{"compound": "TlMoO2(PO4)", "space_group": "Fddd", "method": "r2SCAN shifted to the HSE06 gap", "long-wavelength refractive index": 1.98, "high-frequency dielectric constant": 3.93, "index of refraction at 589 nm": 2.04, "optical birefringence (λ → ∞)": 0.116, "Δn(589 nm)": 0.129, "V-number": 22}
{"compound": "ZrCu8In3", "space_group": "P3m1", "method": "DFT (r2SCAN)", "bare intraband plasma frequency ħω_p [eV]": 3.43, "smallest eigenvalue of the unscreened plasma frequency tensor [eV]": 3.11, "ħω of the lowest plasmon [eV]": 13.47, "Q_LSP (−ε′/ε″) at 633 nm": 0.72, "solar-weighted absorptance of an optically thick sample [%]": 30, "light transmittance τ_v of a 10 nm layer [%]": 22}